First-principles data

We ran PET-OMAD-S (machine-learned potential) on Ga4PN3 (space group Cm) and found that its mean atomic volume is 13.4 Å3/atom.
When In4P2AsSb (space group R3m) is calculated with DFT (r2SCAN), the cell length a is 4.323 Å, the lattice constant c is 42.53 Å, the ρ is 5.196 g/cm^3 and the average nearest-neighbour interatomic distance is 2.607 Å.